First-principles data

HSE06 predicts that the O-site N dopant in a-InGaZnO<sub>4</sub> (O site with Ga–O = 1.89 Å, Zn–O = 2.02 Å and In–O = 2.18 Å before defect formation) (remark: a learned potential made the glass; not checked against measurements, and a related check on crystals missed; one site in one model) has a (+/-) CTL above the VBM of 1.37 eV.